Computed values

According to DFT-r2SCAN, AlErGe (space group Cmcm) has an electron occupation of the 5d subshell per erbium atom of 2.2, an erbium 5d band centre (filled states only, Fermi level at zero) of -2.54 eV, an electron occupation of the 3p subshell per aluminum atom of 2.0, an aluminum 3p band centre (filled states only, Fermi level at zero) of -4.08 eV, an electron occupation of the 4s subshell per germanium atom of 1.3 and a germanium 4s band centre (filled states only, Fermi level at zero) of -8.86 eV.